First-principles data

Within WC, LiScPd2 (P4/mmm) (remark: doubtful: the cell and its end members may not have kept one structure) is found to have an E_mix (ref. ScPd and LiPd, both Pm-3m) of -70.95 meV per atom.